Calculated properties

r2SCAN+rVV10 gives polar o-HfO$_{2}$ with 6.25% of the cations replaced by Si ((111) film at +1% biaxial strain, one quasi-random Hf30Si2O64 cell) a ⟨Z*⟩ of Si of 4.37 e, a ⟨Z*⟩ of Hf of 5.18 e and a ⟨Z*⟩ of O of -2.57 e.